First-principles data

Within HSEsol, Cu3Au-type Ir3Hf (remark: without LO-TO splitting) is found to have a highest Γ-point phonon frequency of 184 cm-1.
Within MACE-MPA-0 (machine-learned potential), Ag2SnSe3 (Imm2) (remark: without LO-TO splitting) is found to have a highest Γ-point phonon frequency of 207 cm-1.
Mo4Ta (I4/m) (under biaxial strain of +3.6% in the (001) plane) was studied in GGA-PBEsol (remark: without LO-TO splitting), where its highest Γ-point phonon frequency equals 231 cm-1.
Within r²SCAN, ZnCdGeSe4 (I-4) (uniaxial ε_[100] = +2.4%, ε⊥ = 0) (remark: without LO-TO splitting) is found to have a highest Γ-point phonon frequency of 275 cm-1.
CuPt (P4/nmm) was studied in GGA-PBEsol (remark: without LO-TO splitting), where its highest Γ-point phonon frequency equals 248 cm-1.
Within GGA-PBEsol, PbGa2MgN4 (I-42m) (remark: without LO-TO splitting) is found to have a highest Γ-point phonon frequency of 596 cm-1.
VRhCoZn (I-4m2) (at 20 GPa) was studied in r²SCAN (remark: without LO-TO splitting), where its highest Γ-point phonon frequency equals 291 cm-1.
Within HSE, L12 SnNi3 (Pm-3m) (+0.8% [001] uniaxial strain) (remark: without LO-TO splitting) is found to have a highest Γ-point phonon frequency of 256 cm-1.
Within HSE, tantalum disilicide (TaSi2) (Cmcm) (lattice fixed to that of ZrSi2) (remark: without LO-TO splitting) is found to have a highest Γ-point phonon frequency of 358 cm-1.
V3Te2 (I4/mmm) was studied in rVV10 (remark: without LO-TO splitting), where its highest Γ-point phonon frequency equals 323 cm-1.
Ga3PBi2 (P3m1) was studied in GGA-PBEsol (remark: without LO-TO splitting), where its highest Γ-point phonon frequency equals 325 cm-1.
AuNbZr2 (P4/mmm) was studied in GGA-PBEsol (remark: without LO-TO splitting), where its highest Γ-point phonon frequency equals 203 cm-1.